rev-vdW-DF2 gives a two-dimensional (2D) nanosheet of 2H-S2W in P6_3/mmc (3 layers) a mean distance to the nearest neighbour of 2.417 Å, a height between the outermost atoms of 15.59 Å and a mean spacing of the layers of 6.217 Å. DFT-PBE predicts that the (100) surface of Ni5Ag2 in C2/m (10.2 Å film) has a mean distance to the nearest neighbour of 2.459 Å, a distance between the film's outermost nuclei of 9.108 Å and a shortest distance between two atoms of 2.344 Å. DFT-r2SCAN predicts that monoclinic Ag-Cu-Al compound Ag2CuAl (010) in Cm (7.4 Å film) has a mean distance to the nearest neighbour of 2.556 Å, a distance between the film's outermost nuclei of 5.882 Å and a shortest distance between two atoms of 2.425 Å. DFT-PBEsol predicts that the (010) surface of ZrTiNiSi3 in Amm2 (7.4 Å film) has a mean distance to the nearest neighbour of 2.399 Å, a distance between the film's outermost nuclei of 5.814 Å and a shortest distance between two atoms of 2.222 Å. DFT (LDA) gives the (010) surface of MnNiP in Pnma (6.9 Å film) a mean distance to the nearest neighbour of 2.203 Å, a distance between the film's outermost nuclei of 5.310 Å and a shortest distance between two atoms of 2.162 Å. DFT-PBE predicts that a sheet of Ga3Te2Se has a mean distance to the nearest neighbour of 2.544 Å, a height between the outermost atoms of 5.324 Å, a lattice constant a of 4.040 Å, a lattice constant b of 23.47 Å, a mean distance from Te to its 3 nearest neighbours of 2.694 Å and a mean distance from Se to its 3 nearest neighbours of 2.532 Å. DFT-PBEsol predicts that the (001) surface of α-cristobalite SiO2 in P41212 (8.8 Å film) has a mean distance to the nearest neighbour of 1.591 Å, a distance between the film's outermost nuclei of 7.856 Å and a shortest distance between two atoms of 1.520 Å. DFT-PBEsol gives cubic Ir-Sn compound IrSn2 (110) in Fm-3m (4.5 Å film) a mean distance to the nearest neighbour of 2.666 Å, a distance between the film's outermost nuclei of 2.267 Å and a shortest distance between two atoms of 2.666 Å. rev-vdW-DF2 gives a sheet of Fe2PCl in P4mm (1 layer) a mean distance to the nearest neighbour of 2.328 Å, a height between the outermost atoms of 3.256 Å and a lattice constant a of 3.423 Å. DFT (LDA) gives the (010) surface of MgZnO2 in Cmmm (3.9 Å film) a mean distance to the nearest neighbour of 1.893 Å, a distance between the film's outermost nuclei of 2.706 Å and a shortest distance between two atoms of 1.877 Å. DFT-PBEsol predicts that the (110) surface of monoclinic Ca2Ti2MnO8 (calcium titanium manganese oxide) in C2/m (5.2 Å film) has a mean distance to the nearest neighbour of 1.899 Å, a distance between the film's outermost nuclei of 4.006 Å and a shortest distance between two atoms of 1.726 Å. DFT-PBEsol gives orthorhombic AsNb2P (010) in Imm2 (6.8 Å film) a mean distance to the nearest neighbour of 2.494 Å, a distance between the film's outermost nuclei of 5.551 Å and a shortest distance between two atoms of 2.451 Å. DFT-PBE gives hexagonal CrSi2 (0001) (6.4 Å film) (remark: doubtful) a mean distance to the nearest neighbour of 2.421 Å, a distance between the film's outermost nuclei of 4.362 Å and a shortest distance between two atoms of 2.347 Å. DFT-PBEsol predicts that the (001) surface of tetragonal HfSnSe4 (hafnium tin selenide) in I4_1/a (3.4 Å film) has a mean distance to the nearest neighbour of 2.592 Å, a distance between the film's outermost nuclei of 2.613 Å and a shortest distance between two atoms of 2.573 Å. DFT-PBEsol gives the (11-20) surface of rhombohedral MnNiTe2 (manganese nickel telluride) in R-3m (5.7 Å film) a mean distance to the nearest neighbour of 2.585 Å, a distance between the film's outermost nuclei of 3.679 Å and a shortest distance between two atoms of 2.493 Å. DFT-PBEsol predicts that the (010) surface of orthorhombic TiTaO4 (titanium tantalum oxide) in Cmmm (10.1 Å film) has a mean distance to the nearest neighbour of 1.948 Å, a distance between the film's outermost nuclei of 9.363 Å and a shortest distance between two atoms of 1.848 Å. DFT-PBEsol gives D022 Pt3V (100) (3.8 Å film) a mean distance to the nearest neighbour of 2.527 Å, a distance between the film's outermost nuclei of 2.271 Å and a shortest distance between two atoms of 2.491 Å. DFT-PBEsol predicts that a slab cut parallel to the (10-10) plane of PtCrSb2 (platinum chromium antimonide) (about 7 Å thick, with As for the outermost Sb) has a mean distance to the nearest neighbour of 2.611 Å, a height between the outermost atoms of 5.197 Å and a distance from a replaced site to the nearest atom of the rest of the film of 2.595 Å. DFT-PBEsol gives the (010) surface of monoclinic InAl3As4 (indium aluminum arsenide) in Cm (4.1 Å film) a mean distance to the nearest neighbour of 2.426 Å, a distance between the film's outermost nuclei of 2.859 Å and a shortest distance between two atoms of 2.403 Å. DFT-r2SCAN predicts that wolframite InO4Ta (001) (7.8 Å film) has a mean distance to the nearest neighbour of 1.936 Å, a distance between the film's outermost nuclei of 6.875 Å and a shortest distance between two atoms of 1.826 Å. DFT-PBE gives δ-NW (11-20) (7.2 Å film) a mean distance to the nearest neighbour of 2.142 Å, a distance between the film's outermost nuclei of 5.608 Å and a shortest distance between two atoms of 2.107 Å. DFT-PBE predicts that CsCl-type AlRh (110) (17.0 Å film) has a mean distance to the nearest neighbour of 2.555 Å, a distance between the film's outermost nuclei of 15.04 Å and a shortest distance between two atoms of 2.497 Å. DFT-PBE predicts that monoclinic AlNbO4 (100) (11.7 Å film) has a mean distance to the nearest neighbour of 1.873 Å, a distance between the film's outermost nuclei of 10.25 Å and a shortest distance between two atoms of 1.788 Å. DFT-r2SCAN predicts that the (11-20) surface of hexagonal CaCuP (calcium copper phosphide) in P6_3/mmc (4.0 Å film) has a mean distance to the nearest neighbour of 2.403 Å, a distance between the film's outermost nuclei of 1.850 Å and a shortest distance between two atoms of 2.203 Å. PBE+D3(BJ) predicts that a two-dimensional (2D) nanosheet of rhombohedral InSbTe3 in R3m (1 layer) has a mean distance to the nearest neighbour of 2.975 Å, a height between the outermost atoms of 7.135 Å and a lattice constant a of 4.249 Å. DFT-PBEsol predicts that the (11-20) surface of C7Si in P3m1 (5.3 Å film) has a mean distance to the nearest neighbour of 1.435 Å, a distance between the film's outermost nuclei of 4.791 Å and a shortest distance between two atoms of 1.366 Å. DFT-PBEsol predicts that the (11-20) surface of FeCo6 in R-3m (4.9 Å film) has a mean distance to the nearest neighbour of 2.357 Å, a distance between the film's outermost nuclei of 3.794 Å and a shortest distance between two atoms of 2.344 Å. DFT-PBE predicts that orthorhombic BiBrO2Sr (100) in Cmcm (8.8 Å film) has a mean distance to the nearest neighbour of 2.438 Å, a distance between the film's outermost nuclei of 8.660 Å and a shortest distance between two atoms of 2.090 Å. DFT-PBEsol predicts that the (100) surface of monoclinic IrCoGe2 (iridium cobalt germanide) in P2_1 (9.5 Å film) has a mean distance to the nearest neighbour of 2.382 Å, a distance between the film's outermost nuclei of 8.988 Å and a shortest distance between two atoms of 2.310 Å. rVV10 predicts that a two-dimensional (2D) nanosheet of rhombohedral MgSiTe3 in R3m (3 layers) has a mean distance to the nearest neighbour of 2.824 Å, a height between the outermost atoms of 27.69 Å and a mean spacing of the layers of 10.31 Å. DFT-PBEsol gives the (11-20) surface of rhombohedral MnHgTe2 (manganese mercury telluride) in R3m (9.1 Å film) (remark: not the ground state) a mean distance to the nearest neighbour of 2.685 Å, a distance between the film's outermost nuclei of 7.448 Å and a shortest distance between two atoms of 2.644 Å. DFT-PBE gives orthorhombic W-Mo compound WMo3 (010) in Cmmm (4.5 Å film) a mean distance to the nearest neighbour of 2.568 Å, a distance between the film's outermost nuclei of 2.065 Å and a shortest distance between two atoms of 2.530 Å.